Calculated properties

Task: estimate the DD-PBE0 on HSE06 geometries result for Li on Al's site next to Sc on Al's site in wurtzite AlN (space group P63mc) (charge 0, spin 1, about Cs symmetry, nucleus: Al with 4 N at 1.87 to 1.91 Å, 1.91 Å from the atom with the most spin, mean of 2 alike) (remark: the isotropic part lacks core polarization).
Answer: isotropic ²⁷Al hyperfine coupling a -11.3 MHz and axial ²⁷Al hyperfine coupling b (A∥ = a + 2b) 0.89 MHz

Q: What does PBEsol on HSE06 geometries give for the H(i)–N(O) center in θ-alumina (space group C2/m, #12) (charge +1, spin 1/2, on the O site with 3 Al at a mean 1.79 Å, about C1 symmetry, nucleus: Al with 3 O at 1.72 to 1.85 Å and 1 N at 1.82 Å, 1.82 Å from the atom with the most spin) (remark: this charge is never the stable one; the isotropic part lacks core polarization)?
A: The isotropic ²⁷Al hyperfine coupling a is -33.8 MHz and the axial ²⁷Al hyperfine coupling b (A∥ = a + 2b) is -1.01 MHz.